## VB2O4 in C2/c, start: r²SCAN
spin-polarised G0W0@r2SCAN (with r2SCAN+U's spin-orbit coupling added) results
fundamental gap from one-shot GW on top of r2SCAN with SOC included: 4.61 eV
conduction band edge spin splitting (r2SCAN+G0W0 with SOC): 0.00 eV
E(lowest empty d) − E_CBM (G₀W₀/r²SCAN + SOC): 0.00 eV